At the WC level, titanium disilicide (TiSi2) (space group P6422, no. 181) shows a density of states N(E) averaged over approximately EF ± 0.2 eV of 0.419 states/eV per atom. At the DFT-r2SCAN level, Sc4GaC2Sb (space group P-6m2, no. 187) shows a density of states N(E) averaged over approximately EF ± 0.2 eV of 0.246 states/eV per atom, a modulus of rigidity (Hill average) of 66.87 GPa, a Young's modulus E in the Hill approximation of 164.3 GPa, a C11 of 198.8 GPa, a C12 of 66.35 GPa and a C13 of 43.03 GPa. At the MS0 level, In5N2As3 (space group Imm2, no. 44) shows a density of states N(E) averaged over approximately EF ± 0.2 eV of 0.039 states/eV per atom. According to DFT-HSE06, U2Co3Si (space group P63/mmc, no. 194) (+3.6% biaxial strain in the (0001) plane) has a theoretical electronic band gap of 0.00 eV. According to DFT (LDA), manganese diboride (MnB2) (space group P6/mmm, no. 191) (+2.4% uniaxial strain along [0001]) has a uniaxial normal stress (compression negative) of 6.591 GPa. According to PET-MAD-S 1.6 (machine-learned potential), CsAgC2 (space group P42/mmc, no. 131) has an atomic volume of 30.5 Å³ per atom. At the MACE-MPA-0 (machine-learned potential) level, Pb5SSe2Te2 (space group R3m) shows a modulus of rigidity (Hill average) of 21.43 GPa, a Young's modulus E in the Hill approximation of 54.95 GPa, a maximum zone-centre vibrational frequency of the computational cell of 210.9 cm^-1, a ΔE relative to the R-3m ordered structure (29% unlike pairs) of -0.839 meV per atom, a ν (Hill average) of 0.282 and a longitudinal wave speed cL in a polycrystal of 3.012 km/s. At the DFT-HSE06 level, SrAuS2 (space group R-3m) (remark: doubtful: the cell's symmetry or starting geometry may have kept it from a lower structure) shows an atomic volume of 33.6 Å³ per atom. At the DFT-r2SCAN level, Ba2Bi2S7 (space group Imma, no. 74) shows a density of 4.827 g/cm^3, an avg. NN distance rNN of 2.690 angstrom, a lattice parameter a of 10.56 angstrom, a cell parameter along the b axis of 11.27 angstrom, a c of 10.60 angstrom and an avg. NN distance at the Ba site (8 neighbors) of 3.213 angstrom. According to DFT-PBEsol, elemental tantalum (Ta) (space group Im-3m, no. 229) has a bulk modulus of 209 GPa. Measurements on Ta (Im-3m) find a bulk modulus of 196.3 GPa. At the HSE06+D3 level, Hf2TiSe6 (space group C2/m) shows a lattice parameter a of 14.09 angstrom, a cell parameter along the b axis of 3.676 angstrom, a c of 8.942 angstrom, a density of 6.623 g/cm^3, an avg. NN distance rNN of 2.598 angstrom and a lattice angle β of the conventional cell of 107.9 degrees. At the BEEF-vdW level, W5Al2C3 (space group R-3m, no. 166) (remark: doubtful: it includes the strain energy of another functional's geometry) shows an enthalpy of formation of 0.09 eV/atom. According to DFT-PBEsol, NaSrSb (space group P63/mmc, no. 194) has a density of 4.157 g/cm^3, an avg. NN distance rNN of 3.294 angstrom, a lattice parameter a of 5.610 angstrom, a c of 6.812 angstrom and an avg. NN distance at the Na site (14 neighbors) of 3.623 angstrom. At the r2SCAN+rVV10 level, magnesium carbodiimide (MgCN2) (space group R-3m, no. 166) shows a theoretical lowest direct bandgap of 5.168 eV. According to GLLB-SC, ScGe3O6H3 (space group R3m, no. 160) (remark: doubtful) has a hole effective mass (harmonic mean over directions) of 5.195 m₀. According to DFT-r2SCAN, Ag3CuCl8 (space group R-3m) has a theoretical electronic band gap of 0.00 eV.